Computed values

compound	symmetry	method	V/N [Å³/atom]
Pd2PtNi5	Cmmm	EAM (force field)	12.3